{"compound": "wurtzite GaN", "space_group": "#186", "system": "defect pair of a vacancy on the Ga sublattice and Ga-site Mn (V_Ga–Mn_Ga), charge -2, spin 3/2, about Cs symmetry, nucleus: Ga with 4 N at 1.92 to 1.96 Å, 3.17 Å from the atom with the most spin, mean of 2 alike", "method": "PBEsol on HSE06 geometries", "remark": "may be spin-contaminated", "e²qQ/h for ⁶⁹Ga [MHz]": 14.3, "Voronoi spin population of the atom [electrons]": 0.019}